Computed values

| formula | space group | method | density of states within about 0.2 eV of the Fermi level [states/eV per atom] | spin polarisation near the Fermi level [%] | largest spin moment on one atom [μB] |
|---|---|---|---|---|---|
| TiAu₃In₂ | P4/mmm | optB86b-vdW | 0.470 | 15.29 | 0.685 |